cubic magnesium monoxide in Fm-3m, Mg-site Ag (AgMg), charge +2, spin 1/2, about D4h symmetry, nucleus: Mg with 6 O at 2.04 to 2.11 Å, 4.28 Å from the atom with the most spin, mean of 2 alike by HSE06 hybrid DFT (remark: the isotropic part lacks core polarization) -> A_iso(²⁵Mg) -1.01 MHz, anisotropic ²⁵Mg hyperfine coupling constant b (A∥ = a + 2b) -0.57 MHz
theta-aluminum(III) oxide in C2/m, complex of Al-site Mg and Al-site Mg (MgAl–MgAl), charge +1, spin 3/2, on the Al site with 4 O at a mean 1.77 Å and the Al site with 6 O at a mean 1.93 Å, about C1 symmetry, nucleus: Mg with 6 O at 1.96 to 2.12 Å, part of the defect, 2.06 Å from the atom with the most spin by PBEsol on HSE06 geometries (remark: the isotropic part lacks core polarization) -> A_iso(²⁵Mg) 0.71 MHz, anisotropic ²⁵Mg hyperfine coupling constant b (A∥ = a + 2b) -0.08 MHz
hexagonal boron nitride, complex of B-site C and B-site Mg (CB–MgB), at the measured lattice, charge +1, spin 1/2, about C1 symmetry, nucleus: Mg with 4 N at 1.94 to 2.14 Å, part of the defect, 1.97 Å from the atom with the most spin by HSE06 hybrid DFT (remark: the isotropic part lacks core polarization) -> A_iso(²⁵Mg) 8.54 MHz, anisotropic ²⁵Mg hyperfine coupling constant b (A∥ = a + 2b) -0.76 MHz